Computed values

* bare RuO2(110), surface O atom (bonded to 2 Ru; level with the surface's top heavy atom; one of 6 alike): r2SCAN on r2SCAN+rVV10 geometries Bader atomic charge q(O) in the electronic ground state -0.74 e, Q_Bader of O (final state, incl. core-hole charge) -0.61 e
* InGaZnO4 (space group P2/m), nearest-neighbor W_In–N_O pair, Ga and Zn ordered in rows, charge +2, on the In site with 6 O at 2.17 to 2.23 Å and the O site with 1 Ga at 1.94 Å and 3 In at 2.21 to 2.23 Å, atom: O with 1 W at 1.96 Å, 1 Zn at 2.09 Å and 2 In at 2.27 to 2.31 Å, 2.0 Å from the defect: HSE06 ΔSCF on r2SCAN geometries (remark: such values missed their lab check) O 1s core-level shift relative to the same site in the perfect crystal 1.27 eV, O 1s core-level binding energy shift relative to the average over O sites in the perfect crystal 1.03 eV
* wurtzite GaN, nearest-neighbor N_i–Al_Ga pair, charge +1, spin 1, about Cs symmetry, nucleus: Ga with 4 N at 1.92 to 1.95 Å, 5.44 Å from the atom with the most spin, mean of 2 alike: DD-PBE0 on HSE06 geometries C_Q(⁶⁹Ga) -6.69 MHz, ∫(ρ↑ − ρ↓) dV over the atom's Voronoi cell 0.003 electrons
* S substituting for Ti at the coincidence interface of C54 TiSi2(001) with Ti-terminated TiN(111), one solute atom per 1.38 nm², matched at 7:19 surface cells, rotated by 4.2°, TiN strained by -3.1% and -3.6%, with a the shortest axis and c the longest: r²SCAN (remark: not checked against measurements; an idealized interface, with no sites tried inside the TiN; may not be fully relaxed; the host has moments that may be an artifact; the interface was relaxed in a higher electronic state) lowest segregation energy, referenced to a substitutional site in bulk TiSi2 (negative values favour segregation) -3.37 eV
* interstitial O2 molecule in a-InGaZnO of composition In:Ga:Zn = 4:2:3, mean across sites adjacent to voids: HSE06 (remark: a learned potential made the glass; not checked against measurements, and a related check on crystals missed) E_c − ε(2−/−) 0.28 eV, E_c − ε(2−/0) 0.54 eV, E_c − ε(−/0) 0.79 eV
* SiH adsorbed on Mo(110) with an Si precoverage of 14.3 nm⁻², cell cross-section 1.12 nm^2: rev-vdW-DF2 (remark: the surface itself rearranges) minimum adsorbate–surface Si–Mo distance 2.45 Å, shortest silicon-silicon bond from adsorbate to surface 2.76 Å, Si–H bond distance in the adsorbate 1.50 Å
* hydrogenated amorphous SiC with 42 atomic percent hydrogen (simulated as Si40C44H60), reaction Si-CH3 + H2O → Si-OH + CH4 of one molecule with one Si-CH3 bond, at one 1.88 Å bond picked for a low transition state, with the attacked Si bonded to 2 C and 2 Si, and the leaving C to 3 H and 1 Si at angles of 108°, 109° and 114° to the bond, in the product: r2SCAN+rVV10 (remark: the glass is a bond-switching model) separation between the Si under attack and the incoming molecule's O 1.67 Å
* hydroxylated monoclinic ZrO2(-111) surface bearing 4.5 bridging OH/nm², after 1.5 OH/nm² were substituted by Br, reaction OH(surface) + HBr(g) → Br(surface) + H2O(g), 1.33 nm^2 surface supercell: HSE06//r2SCAN+rVV10 (remark: not checked against measurements) avg. reaction energy, zero to current coverage -0.72 eV, average reaction energy from 0.8 per nm² to this coverage -0.69 eV
* Ru(CH3C(CH)C(CH2)CH3)(CO)3 adsorbed on Ru(10-15): rev-vdW-DF2 net adsorbate charge (Bader partitioning of the electron density) -1.13 e, ΔΦ_ads at an area of 1.69 nm² per adsorbate 0.00 eV, ω_max of the adsorbate (harmonic) 3082 cm⁻¹
* decomposition SiF3* → SiF2* + F* over Si-terminated PtSi(011), indexed with b < a < c: r2SCAN+rVV10//rev-vdW-DF2 (remark: not checked against measurements) Δ_rE for separately adsorbed species -0.11 eV
* gaseous AuMe(CO), name: carbonyl(methyl)gold: r2SCAN-D4//ωB97X-D3(BJ) (remark: not checked against measurements) IP_vert 9.60 eV, AIE 9.37 eV, EA_ad 0.25 eV, first VDE of the corresponding monoanion 0.94 eV
* gaseous Te(NH2)2: PBE0-D3(BJ) dipole moment of the molecule, μ 2.18 D, energy of the highest occupied molecular orbital -6.04 eV, calculated energy difference between the LUMO and the HOMO 5.31 eV, zero-point vibrational energy 136.0 kJ mol⁻¹, absolute entropy at 298 K (standard state) 296 J/(mol K), harmonic IR peak position of the most intense band 478 cm⁻¹